DFT results

* CdZn5S5Se (space group P3m1, trigonal): PBEsol cell volume per atom 20.6 A^3/atom
* NaLa2TaO6 (space group P2_1/c, monoclinic), +1.6% (100) biaxial strain: r2SCAN unit cell dimension a 5.661 angstrom, b-axis length 6.066 angstrom, unit-cell parameter c 10.04 angstrom, density ρ 6.779 g cm⁻³, average nearest-neighbor distance 2.111 angstrom, minimum first-shell distance around La 2.376 angstrom
* La4SnSbTe2 (space group P2/m, monoclinic), fixed La4SnAsTe2 cell: BEEF-vdW density of electronic states g(E) within roughly 0.2 eV on either side of the Fermi level 0.380 states/eV per atom
* MoPt7 (space group I4/mmm, tetragonal): EAM (force field) cell volume per atom 15.2 A^3/atom
* Sc3CrN (space group Pm-3m): PBEsol (remark: not the ground state) cell volume per atom 16.9 A^3/atom
* chalcopyrite copper aluminum diselenide: PBEsol shear modulus (VRH average) 29.58 GPa, isotropic Young's modulus in the Voigt–Reuss–Hill (VRH) scheme 78.26 GPa, elastic stiffness coefficient c11 98.33 GPa, elastic stiffness coefficient c12 60.06 GPa, elastic stiffness coefficient c13 61.86 GPa
* Ga3VO7 (space group R3m, rhombohedral): PET-MAD-S 1.6 (machine-learned potential) shear modulus (VRH average) 56.32 GPa, isotropic Young's modulus in the Voigt–Reuss–Hill (VRH) scheme 149.8 GPa, elastic stiffness coefficient c11 206.4 GPa, elastic stiffness coefficient c12 100.0 GPa, elastic stiffness coefficient c13 119.6 GPa, elastic stiffness coefficient c33 242.1 GPa
* RuCo3GeSi3 (space group R3, rhombohedral), -1% (0001) biaxial strain: r2SCAN total magnetic moment per atom 0.15 μB per atom